{"compound": "low-density amorphous InGaZnO₄ (5.24 g/cm³)", "system": "Ga atom (with a share of the trapped electrons; neighbours O at 1.90, 1.90 and 1.93 Å; nearest metal Ga at 2.44 Å; 1.62 Å from the defect) at an O vacancy (charge 0; the missing O was bonded to 2 Ga and 1 Zn; nearest metals Ga at 1.5 Å, Ga at 1.6 Å, Zn at 1.9 Å, Zn at 3.1 Å and Ga at 3.7 Å)", "method": "r2SCAN ΔSCF", "remark": "not checked against measurements; a learned potential made the glass", "core-level Ga 2p binding-energy shift (relative to its element's mean in the defect-free film) [eV]": 0.13}
{"compound": "Pca2₁ HfO₂ with 6.25% Lu on cation sites, compensated by vacancies on 1.56% of O sites", "system": "stress-free, one quasi-random Hf30Lu2O63 cell, uniform polarization reversal through the tetragonal structure", "method": "r2SCAN", "remark": "the same calculation in r2SCAN+rVV10 missed its lab check; the tetragonal structure is distorted; real films switch at far lower fields", "intrinsic coercive field from the path's steepest slope (forward) [MV/cm]": 17.1, "intrinsic coercive field from the path's steepest slope (backward) [MV/cm]": 13.8}